transition-state theory on optB88-vdW//r2SCAN+rVV10 run on bare Cu(111) surface, tetrakis(dimethylamido)hafnium adsorbed on a full inhibitor layer of butyltrihydroxysilane (bound by Si(nBu)(OH)3 → SiC4H11O3* + ½ H2; 5.4 per nm²), 1.48 nm² of surface per supercell (remark: not checked against measurements; the reference layer relaxed to a lower form; with estimated vibrations) finished: log10[k_des,mol (s⁻¹)] at 150 °C = 11.9
transition-state theory on ωB97M-V//r2SCAN+rVV10 run on chlorinated monoclinic HfO2(-111), with 2.3 terminal Cl and 6.9 bridging Cl per nm², tricarbonyl(trimethylenemethane)ruthenium adsorbed, 1.31 nm² cell (remark: not checked against measurements; includes the strain of a crowded layer) finished: log10[k_des,mol (s⁻¹)] at 150 °C = 11.4, log10[k_des,mol (s⁻¹)] at 250 °C = 12.5